In3GaN4 (space group P3m1), +1.2% biaxial strain in the (10-10) plane; CHGNet 0.3.0 (machine-learned potential); E_strain: 2.062 meV atom⁻¹; average in-plane stress (tensile positive): 1.844 GPa
Mo3Ru3Co (space group R3m), +1.5% biaxial strain in the (0001) plane; PET-OMat-S (machine-learned potential); E_strain: 9.275 meV atom⁻¹; average in-plane stress (tensile positive): 6.616 GPa